Simulation summary

| Crystal | Case | Functional | Remark | Result |
|---|---|---|---|---|
| CHOH* on Ru(0001) bearing 1.3 pre-adsorbed 1,3-cyclohexadiene (chd) molecules per nm² | 1.59 nm² cell, chd: 1,3-cyclohexadiene | RPBE//rev-vdW-DF2 | the same calculation in rev-vdW-DF2 missed its lab check on clean surfaces; an adsorbed state may be short-lived; the search may have missed a lower arrangement of the layer | formation energy relative to CH4(g), H2O(g) and H2(g) 2.06 eV |
| Rh(100) with adsorbed CH3CHCHCH2 | - | RPBE//rev-vdW-DF2 | the same calculation in rev-vdW-DF2 missed its lab check | E_form using CH4 gas and H2 gas as references 3.54 eV |